{"compound": "Bi₂SiO₅(100) on a Ba₂TiSi₂O₈(100) substrate", "method": "r²SCAN+rVV10", "W_sep [J/m²]": 0.931, "shortest distance across the interface [Å]": 1.68, "dipole potential step across the interface [eV]": 0.130}
{"compound": "NaErS₂(101̄4) on a NaYS₂(101̄4) substrate", "method": "r²SCAN+rVV10", "W_sep [J/m²]": 1.28, "shortest distance across the interface [Å]": 2.72, "dipole potential step across the interface [eV]": 0.104}
{"compound": "rhombohedral MoS₂(0001) on an InPS₄(100) substrate", "method": "r²SCAN+rVV10", "W_sep [J/m²]": 0.180, "shortest distance across the interface [Å]": 3.34, "dipole potential step across the interface [eV]": 0.0677}
{"compound": "Al(110) on a Ca₂V₂O₇(101) substrate, fit 3", "method": "r²SCAN+rVV10", "remark": "this method failed a lab check: work of separation", "W_sep [J/m²]": 0.682}
{"compound": "bilayer PtTe", "method": "r²SCAN+rVV10", "remark": "this method failed a lab check: work of separation", "work of separation W_sep [J/m²]": 0.709}
{"compound": "CoGe(100) on a GaSe(0001) [P6₃/mmc] substrate", "method": "r²SCAN+rVV10", "remark": "this method failed a lab check: work of separation", "W_sep [J/m²]": 0.394}
{"compound": "W₂B(001) on an Al₅C₃N(0001) substrate", "method": "r²SCAN+rVV10", "remark": "this method failed a lab check: work of separation", "W_sep [J/m²]": 2.71}
{"compound": "TiSi(110) on an InP(110) substrate", "method": "r²SCAN+rVV10", "remark": "this method failed a lab check: work of separation", "W_sep [J/m²]": 1.65}
{"compound": "CsPbF₃(110) on a Ge(110) substrate", "method": "r²SCAN+rVV10", "W_sep [J/m²]": 0.691, "shortest distance across the interface [Å]": 1.86, "dipole potential step across the interface [eV]": -1.31}
{"compound": "P4/nbm BaAl2Te4(100) on I-42d CuGaSe2(103)", "method": "r²SCAN+rVV10", "W_sep [J/m²]": 0.436, "shortest distance across the interface [Å]": 2.58, "dipole potential step across the interface [eV]": -0.772}
{"compound": "Au(001) in contact with MgF₂(110)", "method": "r²SCAN+rVV10", "remark": "this method failed a lab check: a work of adhesion's change between two substrates", "W_sep [J/m²]": 0.490, "metal–substrate work of adhesion W_a (not exceeding 2σ_metal) [J/m²]": 0.487, "equilibrium contact angle [°]": 131}
{"compound": "trigonal La₂O₃(011̄1) on a CdP₂(100) substrate", "method": "r²SCAN+rVV10", "W_sep [J/m²]": 0.618, "shortest distance across the interface [Å]": 2.26, "dipole potential step across the interface [eV]": -1.29}
{"compound": "Ir(001) on CaWO4(001) (scheelite structure)", "method": "r²SCAN+rVV10", "remark": "this method failed a lab check: a work of adhesion's change between two substrates", "W_sep [J/m²]": 0.940, "metal–substrate work of adhesion W_a (not exceeding 2σ_metal) [J/m²]": 0.943, "equilibrium contact angle [°]": 137}
{"compound": "TiO₂(100) [P4₂/mnm] on a BaAgP(101̄2) substrate, fit 2", "method": "r²SCAN+rVV10", "W_sep [J/m²]": 1.06, "shortest distance across the interface [Å]": 2.41, "dipole potential step across the interface [eV]": 2.00}
{"compound": "Co(0001) in contact with TiO2-terminated SrTiO₃(001)", "method": "r²SCAN+rVV10", "remark": "this method failed a lab check: a work of adhesion's change between two substrates", "W_sep [J/m²]": 1.42, "metal–substrate work of adhesion W_a (not exceeding 2σ_metal) [J/m²]": 1.42, "equilibrium contact angle [°]": 116}
{"compound": "MoP(0001) on a HgIn(011̄2) substrate, fit 4", "method": "r²SCAN+rVV10", "W_sep [J/m²]": 3.19, "shortest distance across the interface [Å]": 2.89, "ΔΦ (MoP relative to HgIn) [eV]": 0.176}